Compound, Symmetry, Method, Result
ordered Rb1.5Li1.5As, R-3m, r2SCAN+rVV10, number of electrons in occupied 4p states per Rb atom 6.0; occupied Rb 4p band center relative to the valence band maximum -11.61 eV; number of electrons in occupied 4s states per As atom 1.7; occupied As 4s band center relative to the valence band maximum -8.57 eV; number of electrons in occupied 4p states per As atom 4.8; occupied As 4p band center relative to the valence band maximum -0.44 eV
Ba12CaAg6, Im-3, r2SCAN meta-GGA, log-log slope of magnetic moment versus volume -0.44; K 12.9 GPa
YAg4Al2, I4/mmm, r2SCAN meta-GGA, worst-axis ρ0λ 16.7 ×10⁻¹⁶ Ω m²
SrPd3P, Cm, r2SCAN meta-GGA, P-site Vzz -1.82 ×10²¹ V/m²; EFG asymmetry parameter η at the P site 1